tetragonal Cu2PdSiTe4 [I-42m]
functional: r2SCAN+rVV10
worst-axis resistivity scaling figure of merit ρ0 × λ: 25.2 ×10⁻¹⁶ Ω m²